DFT results

* a free-standing (112) film of 8 cation layers cut from tetragonal (P42/nmc) Hf0.5Zr0.5O2, indexed on a 3.6 × 3.6 × 5.2 Å cell, Hf and Zr in alternate planes, with 4 H2O taken up on each face per 37 Å² cell: r²SCAN+rVV10 (remark: not checked against measurements; it may have no barrier to the lower form; only metastable) interlayer relaxation between cation layers 1 and 2 relative to the bulk (numbered from the surface, averaged over both faces) 0.9 %, interlayer relaxation between cation layers 2 and 3 relative to the bulk (numbered from the surface, averaged over both faces) 0.6 %, interlayer relaxation between cation layers 3 and 4 relative to the bulk (numbered from the surface, averaged over both faces) 1.1 %, interlayer relaxation between cation layers 4 and 5 relative to the bulk (numbered from the surface, averaged over both faces) -0.2 %
* a free-standing (100) film of 6 cation layers cut from polar orthorhombic (Pca21) HfO2, polar axis c, at +1.5% biaxial strain, bare: r²SCAN+rVV10 (remark: this method missed its lab check; it may have no barrier to the lower form; only metastable) interlayer relaxation between cation layers 1 and 2 relative to the bulk (numbered from the surface, averaged over both faces) 1.4 %, interlayer relaxation between cation layers 2 and 3 relative to the bulk (numbered from the surface, averaged over both faces) 1.1 %, interlayer relaxation between cation layers 3 and 4 relative to the bulk (numbered from the surface, averaged over both faces) 0.8 %
* t-ZrO2 (110) slab in vacuum (P42/nmc, 7 cation layers), clean slab, indexed to a 3.6 × 3.6 × 5.2 Å bulk cell: r²SCAN+rVV10 (remark: this method missed its lab check; it may have no barrier to the lower form; only metastable) interlayer relaxation between cation layers 1 and 2 relative to the bulk (numbered from the surface, averaged over both faces) 2.7 %, interlayer relaxation between cation layers 2 and 3 relative to the bulk (numbered from the surface, averaged over both faces) 1.2 %, interlayer relaxation between cation layers 3 and 4 relative to the bulk (numbered from the surface, averaged over both faces) 0.6 %